- gas-phase dissociation of the loosely bound HfCl2(NH3)⁻ complex into HfCl2⁻ and NH3: ωB97M-V//ωB97X-D3(BJ) (remark: not checked against measurements) D(0 K) 0.19 eV
- gas-phase dissociation TeH(hmds)⁺ → Te(hmds)⁺ + H, hmds: bis(trimethylsilyl)amido: ωB97M-V//ωB97X-D3(BJ) (remark: not checked against measurements) D(0 K) 2.53 eV
- the gas-phase dissociation CrCpF⁻ → CrF⁻ + Cp: ωB97M-V//ωB97X-D3(BJ) (remark: not checked against measurements) D(0 K) 3.11 eV
- gas-phase dissociation W(CO)5(NMe3)⁺ → W(CO)4(NMe3) + CO⁺: ωB97M-V//ωB97X-D3(BJ) (remark: not checked against measurements; far from the other functionals) D(0 K) 8.82 eV
- gas-phase dissociation Sn(allyl)Cl3⁺ → SnCl3⁺ + allyl: ωB97M-V//ωB97X-D3(BJ) (remark: not checked against measurements) D(0 K) 1.87 eV
- gas-phase dissociation Fe(acac)3⁺ → Fe(acac)2⁺ + acac, acac: acetylacetonato: ωB97M-V//ωB97X-D3(BJ) (remark: not checked against measurements; a ground state's spin is unsure) D(0 K) 1.22 eV
- gas-phase dissociation TaCl3(OiPr)2⁻ → TaCl2(OiPr)2⁻ + Cl: ωB97M-V//ωB97X-D3(BJ) (remark: not checked against measurements) D(0 K) 4.49 eV
- gas-phase dissociation YCp2Br⁺ → YCpBr + Cp⁺: ωB97M-V//ωB97X-D3(BJ) (remark: not checked against measurements) D(0 K) 4.75 eV
- the gas-phase dissociation Hf(NMe2)3(NSi2H6)⁻ → Hf(NMe2)3 + NSi2H6⁻: ωB97M-V//ωB97X-D3(BJ) (remark: not checked against measurements; the ion is at best metastable) D(0 K) 1.92 eV
- gas-phase dissociation MoCl5(SMe)⁺ (rearranged) → MoCl5 + SMe⁺ (rearranged): ωB97M-V//ωB97X-D3(BJ) (remark: not checked against measurements) D(0 K) 0.83 eV